Simulation summary

Q: What does SOGGA give for a Sn_In center in intermetallic LaScIn in P4/nmm (1 in 8)?
A: The density of states within about 0.4 eV of the Fermi energy is 1.378 states/eV per atom.

Q: What does r2SCAN meta-GGA give for Au substituting for Zn (site 4 of 4) in Zn4STe3 in P3m1 (1 in 16)?
A: The substitution energy is 1.50 eV.

Task: estimate the r2SCAN meta-GGA result for a Pt_Ir center in intermetallic Ti4IrAu in P4/mmm (1 in 4).
Answer: lattice parameter a 3.054 Å, c-axis lattice parameter 10.44 Å, average distance from the impurity site to the 8 nearest atoms 2.704 Å and volume change per atom 0.461 %

Q: What does optB88-vdW give for the (110) surface of ZnSiSb2 in I-42d (12.8 Å film) (remark: doubtful: it includes the strain energy of another functional's geometry)?
A: The E_surf is 0.64 J/m².

Task: estimate the SevenNet-l3i5 (machine-learned potential) result for intermetallic VMnFeCo in F-43m.
Answer: bulk modulus B0 149 GPa

Q: What does B3PW91 give for AgHg2BS4 in Pmn21?
A: The computed widest gap in the density of states around EF is 1.966 eV and the computed HOMO-LUMO energy gap ΔEHL is 1.966 eV.

Q: What does DFT (PBEsol) give for germanium-site vanadium in hafnium germanide (Hf2Ge) in I4/mcm (1 in 8)?
A: The density of states within about 0.4 eV of the Fermi energy is 0.711 states/eV per atom.

Q: What does MACE-MPA-0 (machine-learned potential) give for yttrium aluminum oxide (Y4Al2O) in I4/mmm?
A: The lowest zone-center optical phonon frequency (negative if imaginary) is 78.39 cm-1.

Task: estimate the rVV10 result for a two-dimensional structure of PdSe6I2 in P-1 (4 layers).
Answer: electron band mass 5.13 m₀

Q: What does r2SCAN meta-GGA give for a (110)-oriented intermetallic VPt8 surface in I4/mmm (11.7 Å film)?
A: The E_surf is 1.88 J/m².

Task: estimate the r2SCAN meta-GGA result for a Mo_Ti center in tetragonal dizinc titanate (1 in 4).
Answer: lattice parameter a 6.022 Å, c-axis lattice parameter 8.466 Å, average distance from the impurity site to the 6 nearest atoms 2.039 Å and volume change per atom 1.194 %

Q: What does r2SCAN meta-GGA give for a two-dimensional structure of tungsten molybdenum vanadium selenide (WMoVSe6) in Cm (1 layer) (remark: doubtful: it includes the strain energy of another functional's geometry)?
A: The E_f is -0.70 eV per atom.

Task: estimate the r2SCAN+D3(BJ) result for a Rh_Sn center in 1T-stannic sulfide (1 in 9).
Answer: lattice parameter a 3.657 Å, c-axis lattice parameter 5.718 Å, average distance from the impurity site to the 6 nearest atoms 2.388 Å and volume change per atom -4.048 %

Task: estimate the r2SCAN meta-GGA result for the (100) surface plane of titanium molybdenum vanadium oxide (TiMoVO6) in P42nm (4.7 Å film).
Answer: density of states within about 0.2 eV of the Fermi energy 0.567 states/eV per atom

Task: estimate the DFT-LDA result for a Bi_Te center in Ge4S2SeTe in Cc (1 in 4) (remark: doubtful: it includes the strain energy of another functional's geometry).
Answer: substitution energy 1.04 eV

Q: What does r2SCAN+rVV10 give for a Bi_Sr center in cubic double perovskite strontium aluminum tantalate (1 in 8)?
A: The computed widest gap in the density of states around EF is 2.974 eV and the computed HOMO-LUMO energy gap ΔEHL is 0.795 eV.

Task: estimate the r2SCAN meta-GGA result for Ca4SnGeTe6 in C2/m (remark: doubtful: the cell and its end members may not have kept one structure).
Answer: formation energy referenced to the Immm phases of Ca2SnTe3 and Ca2GeTe3 0.639 meV/atom

Q: What does DFT-LDA give for intermetallic TaNbCrRu in P4mm?
A: The computed bandgap is 0.00 eV.

Q: What does r2SCAN+rVV10 give for the (110) surface of TiW8 in I4/mmm (13.4 Å film)?
A: The density of states within about 0.2 eV of the Fermi energy is 0.446 states/eV per atom.

Task: estimate the r2SCAN meta-GGA result for Br substituting for S (site 2 of 6) in Sc2S3 in P-1 (1 in 24).
Answer: lattice parameter a 6.411 Å, b 6.404 Å, c-axis lattice parameter 12.30 Å, average distance from the impurity site to the 4 nearest atoms 2.840 Å and volume change per atom 0.456 %

Q: What does MS-B86bl give for a Hf_La center in intermetallic LaScGa2 in P4/mmm (1 in 8)?
A: The density of states within about 0.4 eV of the Fermi energy is 0.611 states/eV per atom.

Q: What does r2SCAN+SOC give for a neutral Vac_N center in Z phase (NbCrN) (24-atom cell, from the pure elements)?
A: The E_form is 2.92 eV.

Task: estimate the WC result for hexagonal Ga2S3 in P61 (remark: doubtful: it includes the strain energy of another functional's geometry).
Answer: E_f -0.69 eV per atom
In the lab, Ga2S3 (Cc) shows a formation enthalpy of -122.8 kcal/mol (298 K).

Task: estimate the r2SCAN+rVV10 result for Mn2VPO7 in Cm.
Answer: computed widest gap in the density of states around EF 0.832 eV and computed HOMO-LUMO energy gap ΔEHL 0.832 eV

Q: What does DFT (PBEsol) give for intermetallic Cu3Zn in Pm-3m?
A: The E_f is -0.07 eV per atom.
When Cu3Zn (phase not stated) is measured, the formation enthalpy is -30.1 kJ/mol (298 K).

Task: estimate the DFT (PBEsol) result for the (100) surface plane of vanadium molybdenum tantalum oxide (VMoTaO6) in P-421m (4.8 Å film).
Answer: magnetic moment 0.02 μB per atom

Q: What does rVV10 give for hafnium titanium selenide (Hf3TiSe8) in P2/m?
A: The volume per atom is 25.0 A^3/atom.

Q: What does MACE-MPA-0 (machine-learned potential) give for the (100) surface plane of europium dicarbide (EuC2) in I4/mmm (5.7 Å film)?
A: The E_surf is 1.21 J/m².

Task: estimate the HSE06+D3(BJ) result for palladium telluride (Pd3Te4) in C2/m.
Answer: density of states within about 0.4 eV of the Fermi energy 0.345 states/eV per atom

Task: estimate the HSE06 hybrid DFT result for Co substituting for Rh in La2Rh3Ni in R-3m (1 in 12).
Answer: density of states within about 0.4 eV of the Fermi energy 0.487 states/eV per atom

Task: estimate the HSE12 result for a (100)-oriented Cs2IrCl4Br2 surface in I4/mmm (14.8 Å film) (remark: doubtful: the cells may be in different spin or electronic states, so their differences needn't come from the stated change).
Answer: computed bandgap 1.56 eV

Q: What does r2SCAN+D3(BJ)-ATM give for a Sn_Sb center in Sc2SbSe in P-6m2 (1 in 12)?
A: The substitution energy is 1.03 eV.